Simulation summary

Within HSE06 on r2SCAN+rVV10 geometries, the Ga2S3 analogue of monolayer α-In2Se3 (at +2% biaxial strain, uniform polarization reversal at fixed lattice) (remark: not checked against measurements; not at this method's own saddle) is found to have a switching barrier of 34.59 meV per 5-atom cell.

The etch step (*N)SiF3 + HF(g) → *NH + SiF4(g) (HF breaking the last Si-N back bond; once the site has reacted with 2 HF; the site also has a dative bond to *NH2) on amorphous Si3N4 functionalized with NH2 (4.3/nm²) and NH (4.3/nm²) (at the Si that starts bonded to F at 1.61, F at 1.61, F at 1.63, N at 1.73 and N at 2.15 Å, whose 1.73 Å bond breaks, 1.16 nm² cell) was studied in r2SCAN+rVV10 (remark: one patch of a glass that a learned potential made; one site of one small amorphous model; the saddle covers only part of the step; the surface is metastable, as it has a lower form), where its μ_⊥(TS) − μ_⊥(initial surface) per cell, positive toward the vacuum equals -0.25 e Å, its Hirshfeld charge at the saddle point on the Si atom taking part in the reaction equals 0.50 e, its Hirshfeld charge at the saddle point on the F atom taking part in the reaction equals -0.14 e and its Hirshfeld charge at the saddle point on the H atom taking part in the reaction equals 0.10 e.

OH⁺ formation by elimination of neutral NbO(OH)2 from gas-phase NbO(OH)3⁺ was studied in ωB97M-V//ωB97X-D3(BJ) (remark: not checked against measurements), where its 0 K dissociation energy equals 7.74 eV.

F on O's site next to F on O's site in HfZrO4 [Pc] (an ordered alloy, in its lowest form at each charge) was studied in DFT-r2SCAN (remark: not checked against measurements), where its Ω_rel for q = -2 with E_F at the valence-band maximum equals 5.7 Å^3, its relaxation volume (charge state -2, electron reservoir at the CBM) equals 1.5 Å^3, its formation energy shift per percent of tensile biaxial (001) strain, q = -2, at E_F = E_V equals 39 meV/% and its dE^f/dε under [100] uniaxial tension, charge state -2, E_F = E_V equals 84 meV/%.

Within TASK on r2SCAN+rVV10 geometries, the short-circuited Pd/BaTiO3/Pd heterostructure (tetragonal P4mm film, all layers (001)-oriented) (17 cation planes thick, ending in BaO, fcc Pd strained to fit the film, abrupt single-domain model) (remark: the same calculation in r2SCAN+rVV10 missed its lab check; includes any change in the interface's bonding) is found to have a ΔΦ_B for electrons (P away from electrode − P toward electrode) of 0.38 eV.

the reaction Ir(CH2CHCH2)2* + O* → Ir(CH2CHCH2)(CH2CHCH)* + OH* on Ir(111) was studied in rev-vdW-DF2 (remark: this method missed its lab check; the barrier may be far too high, as the path may not begin at the reactant's lowest pose), where its transition-state energy relative to the separately adsorbed reactants equals 1.33 eV.

Within ωB97M-V//r2SCAN+rVV10, the reaction O-H* + RuO4 → O-RuO3(OH)* on a-TiO2 slab with 4.1 surface OH per nm² (1.46 nm² cell) (remark: not checked against measurements; its electronic state is in doubt; one patch of a glass that a learned potential made) is found to have a ΔE, separated reactants → adsorbed products of 0.37 eV.

a neutral N atom interacting with a neutral Zr atom in vacuum (lowest electronic state found) was studied in scalar-relativistic r2SCAN, where its HOMO energy at 0.15 Å equals -4.87 eV, its HOMO energy at 0.2 Å equals -4.91 eV, its HOMO energy at 0.25 Å equals -4.63 eV, its HOMO energy at 0.3 Å equals -5.05 eV, its HOMO energy at 0.35 Å equals -4.77 eV and its HOMO energy at 0.4 Å equals -4.34 eV.

Within HSE06-D3(BJ)//r2SCAN+rVV10, the reaction O-Hf(NEtMe)3* + MeOH → O-Hf(NEtMe)2(OMe)* + HNEtMe (co-reactant's ligand exchange; following O-H* + Hf(NEtMe)4 → O-Hf(NEtMe)3* + HNEtMe; the grafted Hf is bonded to one O and one OH of the surface) on hydroxylated α-cristobalite SiO2(101) with 4.9 single silanols per nm² (1.63 nm² cell) (remark: not checked against measurements) is found to have an adsorption energy before reaction (negative if bound) of -0.82 eV, a reaction energy from separated reactants to separated products of -0.36 eV, a reaction energy ΔE, separated reactants → separated products, at the most favorable site found of -0.73 eV, a ΔE_rxn from the separated reactants to the adsorbed products, prior to desorption of -0.96 eV and an energy cost of desorbing the gaseous product from the surface of 0.60 eV.

polar orthorhombic (Pca21) Hf0.5Zr0.5O2 with Be on 3.12% of the cation sites and compensating vacancies on 1.56% of the O sites (stress-free, one quasi-random Zr16Hf15BeO63 cell, single domain, axis 1 the long one and 3 along the polarization as counted from fluorite) was studied in r2SCAN+rVV10 (remark: not checked against measurements), where its piezoelectric modulus d33 equals -2.2 pm/V, its piezoelectric modulus d31 equals -2.1 pm/V, its piezoelectric modulus d32 equals -2.5 pm/V, its piezoelectric modulus d15 equals -2.4 pm/V, its piezoelectric modulus d24 equals 7.9 pm/V and its effective piezoelectric coefficient d33,f of a clamped film along c equals -3.67 pm/V.

The band of the symmetric Si-C stretch of CH3 bonded to Si (one mode per cell) at the reacting site after the step SiMe3Cl → SiMe3* + Cl* on bare Si(100), with buckled dimers (p(2×2)) (1.2 nm² cell) was studied in rev-vdW-DF2 (remark: the product may have lower forms), where its harmonic frequency ω equals 600 cm-1.

Within TASK on r2SCAN geometries, β-Ga2O3:Ge (C2/m) with [Ge] = 1.6×10²¹ cm⁻³ (4.17% of the Ga sites) (periodic array of neutral dopants, site beside 4 O, at the undoped r2SCAN lattice, site symmetry m, no spin-orbit coupling) (remark: the same calculation in HSE06 missed its lab check; another form is close in energy, and other methods may prefer it) is found to have a Fermi energy measured from the top of the valence band of 5.137 eV, an optical band gap widening of 1.094 eV, an optical (conductivity) effective mass of electrons of 0.496 mₑ and a bare free-carrier plasmon energy of 2.10 eV.

Within PBEsol ΔSCF on r2SCAN+rVV10 geometries, an As atom (bonded to 3 H, and to Ru of the surface) of intact adsorbed AsH3 on clean (110)-oriented RuAl surface (coverage 1.00 per nm²) (remark: its lab check passed, but had no case like this; its calibration, in a metal, may not carry over; at best metastable, as a reacted form is lower) is found to have an As 3d5/2 BE (vs. E_F, one-point calibration to experiment) of 42.35 eV.

Within ωB97X-D3(BJ), gaseous W(CO)(N2)⁺ (sextet, cation of: carbonyl(dinitrogen)tungsten) is found to have a stockholder (Hirshfeld) charge on W of 0.54 e, a total Hirshfeld charge of the carbon monoxide ligand of 0.21 e, a Hirshfeld charge on the dinitrogen ligand of 0.24 e, a Hirshfeld atomic spin population of tungsten of 4.53, a Hirshfeld spin population on the carbonyl ligand of 0.32 and a Hirshfeld spin population on the dinitrogen ligand of 0.15.

Within r2SCAN on HSE06 geometries, As on Si's site next to a vacancy of C in 4H-SiC [P63mc] (4H polytype, charge +2, spin 1/2, on the hexagonal site of C and the hexagonal site of Si, about C3v symmetry, nucleus: Si with 4 C at 1.87 to 1.93 Å, 5.33 Å from the atom with the most spin, mean of 6 alike) is found to have a N↑ − N↓ in the atom's Voronoi cell of 0.002 electrons.

the gas-phase addition RuO4 + CH3OH → RuO2(OHCH2O)(OH) was studied in CCSD(T)//ωB97X-D3(BJ) (remark: not checked against measurements), where its Δ_rH(298 K) equals -167.6 kJ/mol.